Calculated properties

Crystal  Space group  System  Functional  Remark  Net spin moment of the cell [μB]  Largest spin moment on one atom [μB]
triclinic In3N2P  #1  germanium atom occupying a nitrogen lattice site (GeN) (site 3 of 4), 1 out of 8  r²SCAN  doubtful  0.216  0.092